First-principles data

rhombohedral intermetallic CuAl4 in R-3m by DFT-PBEsol => lowest optical phonon at the zone centre (negative if imaginary) 92.60 cm⁻¹
tetragonal yttrium nitride (Y2N) in I41/amd by DFT-PBEsol => lowest optical phonon at the zone centre (negative if imaginary) 133.7 cm⁻¹
tetragonal AgCu2SbTe4 in I-42m by DFT (LDA) => lowest optical phonon at the zone centre (negative if imaginary) 42.31 cm⁻¹
HfTiAu2 in P4mm, at 5 GPa by PET-OMat-S (machine-learned potential) => lowest optical phonon at the zone centre (negative if imaginary) 99.78 cm⁻¹
tetragonal intermetallic TiNbRu2 in P4/mmm, +2.4% shear deformation between [100] and [001] by PET-OMAD-S (machine-learned potential) => lowest optical phonon at the zone centre (negative if imaginary) 123.8 cm⁻¹
gamma′-Pt3Al, (110) plane strained biaxially by +0.8% by MEAM (force field) => lowest optical phonon at the zone centre (negative if imaginary) 124.8 cm⁻¹
rhombohedral scandium indium sulfide (ScInS2) in R-3m by DFT-PBEsol => lowest optical phonon at the zone centre (negative if imaginary) 51.47 cm⁻¹
tetragonal intermetallic Ti2CuNi3Al2 in P-4m2 by DFT-PBEsol => lowest optical phonon at the zone centre (negative if imaginary) 89.51 cm⁻¹, resistivity from phonons at 300 K (in the basal plane) 43.51 μΩ cm, resistivity from phonons at 300 K (along c) 42.48 μΩ cm, electron-phonon coupling constant λ 0.495, electrons' mean free path at 300 K 2.919 nm